Within optB88-vdW, PbCdPF (space group P4/nmm) (remark: doubtful) is found to have a hole mass (harmonic mean over directions) of 0.662 m_e. DyFe6Au2Ga4 (space group Immm) was studied in DFT (PBE), where its volume equals 14.9 Å³/atom. PbRuO4 (space group P-421m) (ε_biax = -2% in the (100) plane) was studied in DFT (PBEsol), where its volume equals 12.2 Å³/atom. Within DFT (PBEsol), TiNbCo6 (space group P-6m2) (+0.75% shear deformation between [0001] and [1-100]) is found to have a mean distance to the nearest neighbour of 2.437 Å, a shortest distance from Ti to its first shell of neighbours of 2.529 Å and a longest distance from Ti to its first shell of neighbours of 2.548 Å. Within r2SCAN+rVV10, a sheet of Ge2SSe (+1% biaxial strain in its plane) is found to have a theoretical band gap of 1.32 eV. CdAl (space group Fd-3m) was studied in DFT (LDA), where its mean Fermi velocity equals 12.91 10⁵ m/s. Sb2BiClI2 (space group Pmc21) was studied in PBE+D3(BJ), where its energy of formation equals -0.38 eV/atom. CaSnMoO6 (space group P312) was studied in DFT (PBEsol), where its static permittivity equals 25.4. Within DFT (PBEsol), HfTiV2N4 (space group P2/m) is found to have an energy of formation of -1.56 eV/atom. CaSn2AsBi (space group P3m1) was studied in PET-OMAD-S (machine-learned potential), where its lowest optical phonon at the zone centre (negative if imaginary) equals 48.00 cm⁻¹. Within MACE-MPA-0 (machine-learned potential), Sc2MgCdIn2O8 (space group Pm) is found to have a shear modulus (Hill average) of 39.26 GPa, a Young's modulus (Hill average) of 106.0 GPa, a Poisson's ratio (Hill average) of 0.350, a longitudinal speed of sound in a polycrystal of 5.809 km/s, a transverse speed of sound in a polycrystal of 2.793 km/s and an elastic Debye temperature of 390.1 K. Within PET-OMat-S (machine-learned potential), Li6BSi2 (space group P-62m) is found to have an energy of formation of 0.04 eV/atom. Within PET-OMat-S (machine-learned potential), RuNiSi2 (space group P21) (+1.6% biaxial strain in the (100) plane, other dimensions held) is found to have an energy relative to the unstrained cell of 8.996 meV/atom and a mean in-plane stress, positive in tension of 6.995 GPa. Fe5NiO8 (space group R-3m) was studied in DFT (PBEsol) (remark: not the ground state), where its energy of formation equals -1.21 eV/atom. InGaS2 (space group P63mc) was studied in r2SCAN+rVV10, where its elastic constant C13 equals 11.37 GPa, its elastic constant C33 equals 37.42 GPa and its elastic constant C44 equals 10.21 GPa. Within DFT (LDA), Sn8S3Se3Te2 (space group Pm) (remark: doubtful: it includes the strain energy of another functional's geometry) is found to have an energy of formation of -0.39 eV/atom.